Computed values

Crystal  Symmetry  Functional  Result  experiment
Li3LaAs2  P-3m1, trigonal  r²SCANh  theoretical least direct gap 1.61 eV; theoretical band gap with spin-orbit coupling 1.08 eV; density 4.45 g/cm³; energy above competing phases -19 meV/atom  -
Gd2MgZrO6  R3  HSE06  theoretical least direct gap 6.17 eV; density 6.73 g/cm³; energy above competing phases 68 meV/atom  -
ordered Sn0.5Ge0.5Se2  I-4, tetragonal  HSE06  theoretical least direct gap 2.23 eV; theoretical band gap with spin-orbit coupling 2.14 eV  -
Sr3SnO  R-3m, rhombohedral  HSE06  theoretical least direct gap 0.97 eV; theoretical band gap with spin-orbit coupling 0.86 eV  -
ThSiS4  I4_1/acd, tetragonal  HSE06  theoretical least direct gap 3.50 eV; theoretical band gap with spin-orbit coupling 3.38 eV  -
ilmenite-type ZnGeO3  R-3  HSE06  theoretical least direct gap 4.64 eV  -
VF5  I4, tetragonal  HSE06  theoretical least direct gap 5.29 eV  -
Al17O24(AsO4)  R3, rhombohedral  HSE06  theoretical least direct gap 2.55 eV  -
Cu3Nb7O19  P6_3/m, hexagonal  r²SCAN+U  theoretical least direct gap 1.45 eV  -
V2Mo2O11  P1, triclinic  HSE06  theoretical least direct gap 2.56 eV; theoretical band gap with spin-orbit coupling 2.53 eV  -
IrSiPo  P2_1/c, monoclinic  r²SCANh  theoretical least direct gap 1.22 eV; theoretical band gap with spin-orbit coupling 0.83 eV; density 11.59 g/cm³; energy above competing phases 111 meV/atom  -
Rb2ZnI4  P2_1/m, monoclinic  HSE06  theoretical least direct gap 4.21 eV; theoretical band gap with spin-orbit coupling 3.94 eV  -
KVTeO6  P-31c, trigonal  HSE06  theoretical least direct gap 3.21 eV; theoretical band gap with spin-orbit coupling 3.03 eV  -
SrGeN2  I-42d, tetragonal  PBEsol  theoretical least direct gap 2.64 eV; theoretical band gap with spin-orbit coupling 2.64 eV  -
MgIn2S4  Pnma  HSE06  theoretical least direct gap 2.74 eV  -
Mg3ZnTeSe3  P3m1, trigonal  HSE06  theoretical least direct gap 2.51 eV; theoretical band gap with spin-orbit coupling 2.21 eV  -
R-Nb2O5  -  HSE06  theoretical least direct gap 4.43 eV  Nb2O5 (orthorhombic, Pbam): band gap 3.5 eV
La4C9  R3c, rhombohedral  HSE06  theoretical least direct gap 1.05 eV  -
Zn2Al2S5  P2_1, monoclinic  HSE06  theoretical least direct gap 4.27 eV  -
HfPtSn  F-43m, cubic  HSE06  theoretical least direct gap 2.47 eV; theoretical band gap with spin-orbit coupling 1.13 eV  -
GaRuO4  P2_1/c, monoclinic  HSE06  theoretical least direct gap 1.78 eV  -
In6WO12  R-3  HSE06  theoretical least direct gap 3.72 eV  -
HfAs2O7  P-1, triclinic  r²SCAN  theoretical least direct gap 4.88 eV  -
NaCrTiO4  P2_1/m, monoclinic  HSE06  theoretical least direct gap 3.93 eV  -